Calculated properties

Formula; Case; Theory; Remark; out-of-plane IR intensity per cell [km/mol]
fully passivated Si(100)-2×1 with one NH2 on each dimer atom along one side of the row and one H on each along the other; "band of the torsion of CH3 bonded to C (mixed with the motion of the slab's own bonds; one mode per cell) at the reacting site after the step N-H* + Hf(NEtMe)4 → N-Hf(NEtMe)3* + HNEtMe, cell area 1.2 nm²"; DFT (PBEsol); "not checked against measurements; the product may have lower forms; less sure, as it couples to atoms that were held"; 0.5
α-cristobalite SiO2(101) with 4.9 single silanols per nm²; "band of the torsion of OH bonded to Si (mixed with the bend of OH bonded to Ru; the higher in wavenumber of 2 such; one mode per cell) at the reacting site after the step O-Ru(C5H5)(CO)2* + H2O → O-Ru(OH)(CO)2* + CpH (earlier: RuCpEt(CO)2 binds at O-H and loses Et as C2H6), 1.6 nm² cell"; r2SCAN+rVV10; "not checked against measurements; the product may have lower forms"; 33